Computed values

At the DFT (PBEsol) level, thallium aluminum molybdate (space group P-3m1, #164) shows a volume per atom of 16.4 Å^3/atom.
At the vdW-DF2 level, ZnSc3Ru2 (space group P4/mmm, #123) shows a volume per atom of 18.4 Å^3/atom.